Computed values

When a single Ti adatom on the Cu(110) surface is calculated with transition-state theory on RPBE with r2SCAN+rVV10's prefactor (remark: the same calculation in r2SCAN+rVV10 missed its lab check on barriers; the adatom is metastable, as it's lower once it enters or rearranges the surface; the prefactor is assumed, and may be tenfold off), the rate per path of exchange with a surface atom (25 °C) is 2.2e+09 s⁻¹, the rate per path of exchange with a surface atom (100 °C) is 9.1e+09 s⁻¹, the rate per path of exchange with a surface atom (250 °C) is 4.6e+10 s⁻¹ and the rate per path of exchange with a surface atom (400 °C) is 1.1e+11 s⁻¹. We ran transition-state theory on PBEsol on one adsorbed Ir atom on a (111)-oriented Al substrate compressed by 3% along both in-plane directions (remark: not checked against measurements; the prefactor is assumed, and may be tenfold off) and found that its rate per path of exchange with a surface atom (25 °C) is 9700 s⁻¹, its rate per path of exchange with a surface atom (100 °C) is 710000 s⁻¹, its rate per path of exchange with a surface atom (250 °C) is 1e+08 s⁻¹ and its rate per path of exchange with a surface atom (400 °C) is 1.8e+09 s⁻¹. We ran transition-state theory on RPBE on a single Hf adatom on Fe(100) (remark: the same calculation in r2SCAN+rVV10 missed its lab check on barriers; the prefactor is assumed, and may be tenfold off) and found that its rate per path of exchange with a surface atom (25 °C) is 1.3 s⁻¹, its rate per path of exchange with a surface atom (100 °C) is 350 s⁻¹, its rate per path of exchange with a surface atom (250 °C) is 210000 s⁻¹ and its rate per path of exchange with a surface atom (400 °C) is 7.1e+06 s⁻¹. When one Ru atom adsorbed on two Ti monolayers grown pseudomorphically on Ta(110) is calculated with transition-state theory on RPBE with PBEsol's prefactor (remark: not checked against measurements; the added element's arrangement is assumed; the prefactor is assumed, and may be tenfold off), the rate per path of exchange with a surface atom (25 °C) is 1.5e-07 s⁻¹, the rate per path of exchange with a surface atom (100 °C) is 0.0012 s⁻¹, the rate per path of exchange with a surface atom (250 °C) is 32 s⁻¹ and the rate per path of exchange with a surface atom (400 °C) is 9200 s⁻¹.